First-principles data

## orthorhombic MoO12W3 (space group Pmm2)
DFT-PBEsol results
maximum distance from O to its first-shell neighbors: 1.901 Å

## CuWO4 (space group P-1), +1% uniaxial strain along [010]
DFT-PBE results
maximum distance from O to its first-shell neighbors: 2.046 Å
mean transverse normal strain: -0.371 %

## monoclinic Li2MnO3, -3% biaxial strain in the (001) plane
DFT (LDA) results
maximum distance from O to its first-shell neighbors: 2.052 Å
lattice strain Δd/d_0 of the (001) planes: 1.447 %

## orthorhombic HfO4Ti (space group P21212), -3% biaxial strain in the (001) plane
DFT-PBE results
maximum distance from O to its first-shell neighbors: 2.194 Å
lattice strain Δd/d_0 of the (001) planes: 3.273 %

## PTaO4 (space group Cmmm), +2% uniaxial strain along [010]
DFT-PBEsol results
maximum distance from O to its first-shell neighbors: 1.759 Å
mean transverse normal strain: -0.280 %

## monoclinic HfO6SiZr (space group P2), at 1.5 GPa
DFT-PBEsol results
maximum distance from O to its first-shell neighbors: 1.941 Å
volume change: -1.797 %

## monoclinic HfO8Ti3 (space group P2/m), -1% biaxial strain in the (100) plane
DFT (LDA) results
maximum distance from O to its first-shell neighbors: 2.065 Å
lattice strain Δd/d_0 of the (100) planes: 1.301 %

## orthorhombic IrMoO5 (space group Amm2), +0.8% biaxial strain in the (001) plane
DFT-PBEsol results
maximum distance from O to its first-shell neighbors: 2.044 Å
lattice strain Δd/d_0 of the (001) planes: -0.341 %